Calculated properties

formula, space group, case, theory, result
Zr2Si0.5Ni0.5, No. 140, randomly mixed alloy, r2SCAN, average nearest-neighbor distance d(Zr–Si) 2.81 angstrom; average nearest-neighbor distance d(Zr–Ni) 2.79 angstrom; ⟨d_NN(Si–Si)⟩ 2.72 angstrom; average nearest-neighbor distance d(Si–Ni) 2.62 angstrom; ⟨d_NN(Ni–Ni)⟩ 2.56 angstrom
Cu2CdSi0.25Ge0.75S4, No. 31, randomly mixed alloy, r2SCAN, average nearest-neighbor distance d(Si–S) 2.15 angstrom; average nearest-neighbor distance d(Ge–S) 2.25 angstrom
Cd0.25Mg0.75GeAs2, I-42d, random alloy, r2SCAN+rVV10, average nearest-neighbor distance d(Cd–As) 2.64 angstrom; average nearest-neighbor distance d(Mg–As) 2.61 angstrom
CuSc0.767Al0.233O2, No. 194, randomly mixed alloy, r2SCAN, average nearest-neighbor distance d(Al–O) 1.95 angstrom; average nearest-neighbor distance d(Sc–O) 2.11 angstrom
Al0.25Zr0.75B2, P6/mmm, random alloy, r2SCAN, average nearest-neighbor distance d(Al–B) 2.50 angstrom; average nearest-neighbor distance d(Zr–B) 2.53 angstrom
CuBS1.5Se0.5, I-42d, random alloy, r2SCAN, average nearest-neighbor distance d(B–S) 1.95 angstrom; average nearest-neighbor distance d(B–Se) 2.07 angstrom
HgTe0.881Se0.119, No. 154, randomly mixed alloy, r2SCAN+rVV10, average nearest-neighbor distance d(Hg–Se) 2.56 angstrom; average nearest-neighbor distance d(Hg–Te) 2.72 angstrom
InAs0.756Sb0.244, F-43m, random alloy, r2SCAN+rVV10, average nearest-neighbor distance d(In–As) 2.65 angstrom; average nearest-neighbor distance d(In–Sb) 2.79 angstrom
TiVGeC, P63/mmc, random alloy, r2SCAN, average nearest-neighbor distance d(Ti–C) 2.11 angstrom; average nearest-neighbor distance d(V–C) 2.05 angstrom
GdSc0.375Ti0.625O3, No. 62, randomly mixed alloy, r2SCAN+U, average nearest-neighbor distance d(Ti–O) 2.06 angstrom; average nearest-neighbor distance d(Sc–O) 2.09 angstrom
ZrN0.5C0.5, No. 225, randomly mixed alloy, r2SCAN, average nearest-neighbor distance d(Zr–C) 2.32 angstrom; average nearest-neighbor distance d(Zr–N) 2.33 angstrom
Zn0.5Cd0.5GeAs2, No. 122, randomly mixed alloy, r2SCAN+rVV10, average nearest-neighbor distance d(Cd–As) 2.61 angstrom; average nearest-neighbor distance d(Zn–As) 2.46 angstrom
BP0.762As0.238O4, I-4, random alloy, r2SCAN, average nearest-neighbor distance d(P–O) 1.53 angstrom; average nearest-neighbor distance d(As–O) 1.68 angstrom
Al0.733Ru0.267P, F-43m, random alloy, r2SCAN, average nearest-neighbor distance d(Al–P) 2.37 angstrom; average nearest-neighbor distance d(Ru–P) 2.27 angstrom
Pt0.254Ag0.746, No. 225, randomly mixed alloy, r2SCAN, ⟨d_NN(Ag–Ag)⟩ 2.87 angstrom; average nearest-neighbor distance d(Ag–Pt) 2.86 angstrom; ⟨d_NN(Pt–Pt)⟩ 2.81 angstrom
CuGaS0.208Se1.792, I-42d, random alloy, r2SCAN, average nearest-neighbor distance d(Cu–S) 2.28 angstrom; average nearest-neighbor distance d(Cu–Se) 2.41 angstrom; average nearest-neighbor distance d(Ga–S) 2.33 angstrom; average nearest-neighbor distance d(Ga–Se) 2.43 angstrom
Ni0.25Fe0.75Ta2O6, P42/mnm, random alloy, r2SCAN+U, average nearest-neighbor distance d(Ni–O) 2.10 angstrom; average nearest-neighbor distance d(Fe–O) 2.14 angstrom
AlAs0.246P0.754, No. 216, randomly mixed alloy, r2SCAN, average nearest-neighbor distance d(Al–P) 2.38 angstrom; average nearest-neighbor distance d(Al–As) 2.44 angstrom
Zr0.25Cr0.75B2, No. 191, randomly mixed alloy, r2SCAN, average nearest-neighbor distance d(Cr–B) 2.37 angstrom; average nearest-neighbor distance d(Zr–B) 2.43 angstrom
Sc0.5In1.5O3, No. 206, randomly mixed alloy, r2SCAN, average nearest-neighbor distance d(In–O) 2.19 angstrom; average nearest-neighbor distance d(Sc–O) 2.14 angstrom
Zr5Ge1.5Pt1.5, No. 193, randomly mixed alloy, r2SCAN, average nearest-neighbor distance d(Zr–Ge) 2.89 angstrom; average nearest-neighbor distance d(Zr–Pt) 2.90 angstrom; ⟨d_NN(Ge–Ge)⟩ 3.36 angstrom; average nearest-neighbor distance d(Ge–Pt) 3.41 angstrom; ⟨d_NN(Pt–Pt)⟩ 3.10 angstrom
Zr0.364Sn0.636Se2, No. 164, randomly mixed alloy, r2SCAN+rVV10, average nearest-neighbor distance d(Sn–Se) 2.71 angstrom; average nearest-neighbor distance d(Zr–Se) 2.71 angstrom
Sc0.5Al0.5F3, No. 167, randomly mixed alloy, r2SCAN, average nearest-neighbor distance d(Al–F) 1.82 angstrom; average nearest-neighbor distance d(Sc–F) 2.01 angstrom
Mg0.5Zn0.5GeAs2, No. 122, randomly mixed alloy, r2SCAN, average nearest-neighbor distance d(Zn–As) 2.47 angstrom; average nearest-neighbor distance d(Mg–As) 2.59 angstrom